Computed values

[HSE06] IGZO in P2/m, #10, Os-on-Ga substitution, Ga and Zn ordered in rows, charge +2, spin 1/2, about Cs symmetry, nucleus: O with 1 Ga at 1.93 Å, 2 Zn at 2.05 Å and 1 Os at 2.06 Å, 2.06 Å from the atom with the most spin: ¹⁷O A-tensor eigenvalue of smallest magnitude = -4.96 MHz, principal component of A(¹⁷O) with the second-largest magnitude = 5.06 MHz, ¹⁷O A-tensor eigenvalue of largest magnitude = 6.78 MHz, core correction A1c to the ¹⁷O Fermi-contact hyperfine coupling = 1.36 MHz
[transition-state theory on r²SCAN+rVV10] methylated amorphous SiO2 (a model of SiOCH), with 2.8 Si-CH3 and 1.4 OH per nm², reaction O-H* + AsH3 → O-AsH2* + H2, 1.45 nm² cell, gas at 10 Pa (remark: this method missed its lab check on sticking probabilities; one patch of a glass that a learned potential made; the slab may have a lower form): Arrhenius activation energy of the surface reaction starting from the adsorbed state at 250 °C = 2.52 eV, lg(A/s⁻¹) for the forward reaction of the adsorbed reactant, T = 250 °C = 11.0, log10 k_fwd (k_fwd in s⁻¹, adsorbed reactant) at 250 °C = -13.3, log10 of the rate constant of the reverse reaction in s⁻¹ at 250 °C = -9.1, log10 of the reaction probability per impingement at T = 250 °C = -25.2